DFT results

crystal; symmetry; system; functional; result
Hf5Zn3; P4/mmm; (104) slab; r²SCAN; surface energy γ 1.91 J/m^2
cinnabar (HgS); P3221; interstitial Mg; the study of a defect (r²SCAN+rVV10, against HSE06's band edges); "defect formation energy at mid-gap under the most favorable growth conditions 1.67 eV; interstitial formation energy at mid-gap (elemental reference) -1.24 eV"
Sc4V23Ge24Sb; C2; (001) slab; r²SCAN; surface energy γ 1.48 J/m^2
Sc4SiS3; I4/mmm; -; revTPSS; E_form -1.73 eV per atom